F-covered Au(100) at a coverage of 11.9 F atoms/nm², starting from the clean surface, 1.34 nm² cell / r²SCAN+rVV10 (remark: a rebuilt layer, which a real surface needn't reach; from a provisional projection) / avg. ICOHP(Au–Au) of intact backbonds before modification (lifted surface Au bound to 2 added F) -0.83 eV / mean ICOHP of unbroken backbonds to Au after surface modification (lifted surface Au bound to 2 of the added F atoms) -0.79 eV